DFT results

Calculations on a (010) thin film of Fe2C (about 10 Å thick, with Cr for the outermost Fe) with DFT (PBEsol) (remark: doubtful: differences from other cells or methods may come from unequal k-meshes, smearings or other settings) yield a largest atomic spin magnetic moment of 2.385 μB. With DD-RSH-CAM, we obtain for Re on the Ca site (ReCa) in titanite-type CaGe2O5 (space group C2/c) (25% Re) (remark: doubtful: the result may have an error that comes from the set-up or the analysis) a largest atomic spin magnetic moment of 1.822 μB. With DFT (PBEsol), we obtain for IrCo3Al4 (space group P4/mmm) a largest atomic spin magnetic moment of 0.007 μB and a spin polarisation of the electronic states near the Fermi level of 1.33 %. With HSE06 hybrid DFT, we obtain for Ir on the Ta site (IrTa) (3-fold site) in Ba5Ta4O15 (space group P-3m1) (1 in 4) (remark: doubtful: differences from other cells or methods may come from unequal k-meshes, smearings or other settings) a largest atomic spin magnetic moment of 0.907 μB.